Calculated properties

We ran r2SCAN on Li6Ba in P4/mmm and found that its highest zone-centre vibrational wavenumber excluding the longitudinal-optical (LO) shift is 355 cm^-1, its lowest optic-mode frequency ω_opt,min is 27 cm^-1 and its vibrational frequency of barium moving in phase with its own copies is 38 cm^-1.

We ran r2SCAN, from the optical spectrum on TiRhPt2 in P4/mmm and found that its plasma frequency of the Drude term is 4.59 eV.

We ran r2SCAN+rVV10 on rhombohedral ThMgH6 in No. 166 and found that its atomic volume is 10 Å^3/atom.

We ran r2SCAN on orthorhombic TaPt2 in No. 71 and found that its net magnetization is 0.0 Bohr magnetons per atom.

We ran AMSET (r2SCAN's bands fitted to HSE06's, with spin-orbit coupling) on trigonal YMgCBr in No. 164 (temperature: 300, bands: hse06, carriers: electrons, doping: 19) and found that its polar optical phonon (POP) fraction of intrinsic electron scattering at 300 K is 90 % and its n-type Seebeck coefficient S (10¹⁹ cm⁻³, 300 K, AMSET) is -452 μV K⁻¹.

We ran r2SCAN on YbCu2 in Imma and found that its ρ is 9.57 g cm⁻³, its energy relative to competing phases is -22 meV atom⁻¹, its cohesive energy (E_coh) is 3.49 eV/atom and its N(EF) is 0.57 per eV per atom.

We ran r2SCAN on orthorhombic CuAuSn in No. 62 and found that its atomic volume is 18 Å^3/atom.

When SbSeI in P3m1 is calculated with r2SCAN, the static dielectric constant κ is 42.

When triclinic La9Sc7O24 in No. 2 is calculated with r2SCAN, the atomic volume is 14 Å^3/atom.

We ran r2SCAN on RbNbWO6 in P41 and found that its r²SCAN fraction of the positive part of CTE(300 K) compensated by modes with γi < 0 is 69 %, its lowest linear thermal expansion coefficient in any direction at 300 K (r2SCAN) is -22.4 ×10⁻⁶ K⁻¹, its maximum coefficient of linear thermal expansion in any direction at 300 K (r2SCAN) is 13.8 ×10⁻⁶ K⁻¹ and its lowest axial thermal expansivity at 300 K from DFT with the r2SCAN functional is -22.4 ×10⁻⁶ K⁻¹.

When trigonal NiGaSi2 in No. 156 is calculated with r2SCAN+rVV10, the net magnetization is 0.0 Bohr magnetons per atom.

When hexagonal LiRh6SiP3 in No. 187 is calculated with linear response in r2SCAN, the electron-phonon coupling constant λ (r2SCAN) is 0.48.

When hexagonal ThIrP in No. 187 is calculated with PBEsol, the ρ is 13.01 g cm⁻³ and the N(EF) is 0.55 per eV per atom.

We ran r2SCAN on orthorhombic Ni3Zn5 in No. 65 and found that its net magnetization is 0.0 Bohr magnetons per atom.

When Ca2InN in Cmcm is calculated with derived from r2SCAN and from Eliashberg theory (on PBEsol's linear response), the superconducting thermodynamic critical field Bc at T = 0 K is 14 mT.

We ran phonons alone in r2SCAN, at 300 K on tetragonal MgPd5Si in No. 123 and found that its r2SCAN electron mean free path at 300 K is 19.5 nm.